Computed values

Q: What does HSE06 ΔSCF on r2SCAN geometries give for a vacant C site complexed with Ti replacing Si (Va_C–Ti_Si) in 4H-silicon carbide (space group P6_3mc) (4H polytype, charge -2, on the C site with 4 Si at 1.88 to 1.90 Å and the Si site with 4 C at 1.88 to 1.89 Å, atom: Si with 3 C at 1.92 to 1.96 Å and 1 Ti at 2.64 Å, 1.8 Å from the defect) (remark: such values missed their lab check; the frozen core may make Si's shifts 10 to 20% too large)?
A: The Si 2p core-level shift relative to the same site in the perfect crystal is -1.62 eV and the Si 2p core-level binding energy shift relative to the average over Si sites in the perfect crystal is -1.64 eV.

Q: What does DD-r2SCAN give for Ga on Mg's site next to a vacancy of Mg in MgO (space group Fm-3m) (in its lowest form at each charge) (remark: not checked against measurements)?
A: The ε(0/−) − E_v is 1.85 eV, the shift per unit pressure of the (0/-1) defect level measured from the valence band edge, E_T − E_V is 2 meV/GPa and the pressure coefficient of E_C − ε(0/-1) is 62 meV/GPa.